Calculated properties

Formula	Space group	Case	Functional	Remark	Result
Cd₂SeTe	P3m1, trigonal	+2% isotropic strain within the (112̄0) plane	DFT-PBEsol	-	calculated band gap 0.00 eV
MnGeTe3	R-3	spins ferromagnetic	r2SCAN+rVV10	-	calculated band gap 0.00 eV
Ti₆Al₂PN	C2/m, monoclinic	-	DFT-PBEsol	-	formation energy from the elements -0.84 eV atom⁻¹
akimotoite (magnesium metasilicate)	-	-1.5% isotropic strain within the (112̄0) plane	TASK	-	median optical transition energy 16.62 eV
RbZnBi	P4/nmm, tetragonal	constrained to the KZnBi lattice	DFT-r2SCAN	-	mean distance to the closest neighbouring atom 3.088 Å; average Rb-site bond length (9 nearest neighbors) 3.635 Å
Nb₂TiTaC₄	P3m1, trigonal	-	DFT-r2SCAN	doubtful	electronic density of states near the Fermi level (within about 0.2 eV) 0.447 states/eV per atom
Fe₅Ge	P4/mmm, tetragonal	-	PET-OMat-S (machine-learned potential)	-	Voigt–Reuss–Hill shear modulus 60.23 GPa; isotropic Young's modulus in the Voigt–Reuss–Hill (VRH) scheme 157.1 GPa; second-order elastic constant C11 163.7 GPa; second-order elastic constant C12 97.69 GPa; second-order elastic constant C13 119.4 GPa; second-order elastic constant C33 233.8 GPa
MgCo₄Zn₃	P4/mmm, tetragonal	-	LDA (VWN)	-	electronic density of states near the Fermi level (within about 0.2 eV) 1.473 states/eV per atom; spin polarization P close to the Fermi level -75.39 %; maximum atom-resolved spin moment 1.273 μB
silver metagermanate (Ag₂GeO₃)	Cc, monoclinic	-	r2SCAN0	-	calculated minimum direct band gap 2.932 eV
TaRhAl5	P4/mmm	on the lattice of ZrRhAl5	SOGGA	-	second-order elastic constant C33 198.4 GPa; second-order elastic constant C44 68.87 GPa; VRH Poisson's ratio 0.275; polycrystalline P-wave velocity 5.730 km/s; polycrystalline transverse sound velocity 3.192 km/s; Debye temperature Θ_D from the average sound velocity 414.7 K
cubic LaNiO₃	-	-	DFT-r2SCAN	doubtful	electronic density of states near the Fermi level (within about 0.2 eV) 0.235 states/eV per atom
FeCo3Ni3	P63/m	-1.2% biaxial strain in the (0001) plane	DFT-r2SCAN	-	net magnetic moment μ 1.44 μB/atom
NbW₄Co₅	P4/mmm, tetragonal	-	r2SCAN+rVV10	-	cell volume per atom 13.1 Å³/atom
SrPtZn₄	P6̄m2, hexagonal	-	DFT-PBEsol	-	formation energy from the elements -0.39 eV atom⁻¹
Ti₆CrNi₅	Cmmm, orthorhombic	-	MACE-MPA-0 (machine-learned potential)	-	cell volume per atom 13.7 Å³/atom
MnCo5Ga2	I4/mmm	-	DFT-r2SCAN	doubtful: it includes the strain energy of another functional's geometry	formation energy from the elements -0.14 eV atom⁻¹